DFT results

When Ca2SnSiO4Br2 in P-1 is calculated with r2SCAN+rVV10, the mean atomic volume is 20 A^3/atom.
We ran r2SCAN on PrRe2Al2C in No. 123 and found that its mean atomic volume is 17 A^3/atom.
When Fe8NiPd3 in No. 123 is calculated with r2SCAN, the mean atomic volume is 13 A^3/atom.
We ran r2SCAN on CaAlZr6N8 in No. 160 and found that its mean atomic volume is 12 A^3/atom.
When Ti2ZnAl3 in Cmmm is calculated with r2SCAN, the mean atomic volume is 15 A^3/atom.
When AlMoF6 in No. 155 is calculated with r2SCAN+U+rVV10, the mean atomic volume is 12 A^3/atom.
We ran r2SCAN+rVV10 on RbSr10SnSb9 in No. 9 and found that its mean atomic volume is 35 A^3/atom.
When PbSe3 in No. 11 is calculated with r2SCAN+rVV10, the mean atomic volume is 30 A^3/atom.
We ran HSE06 on AlTa3S6 in No. 182 and found that its mean atomic volume is 17 A^3/atom.
When Li2NbVS4 in No. 51 is calculated with r2SCAN+rVV10, the mean atomic volume is 15 A^3/atom.
We ran HSE06 on Nb3O7F in No. 59 and found that its mean atomic volume is 12 A^3/atom.
We ran HSE06 on Li2PtC2 in No. 164 and found that its mean atomic volume is 13 A^3/atom.